Computed values

Q: What does optB88-vdW//rev-vdW-DF2 give for the reaction Ta(C2H5)F4* + H* → TaF4* + C2H6* on Al-terminated Al3Ta(110) (remark: the same calculation in rev-vdW-DF2 missed its lab check; a lower minimum lies just before the saddle)?
A: The transition-state energy relative to the separately adsorbed reactants is 0.47 eV.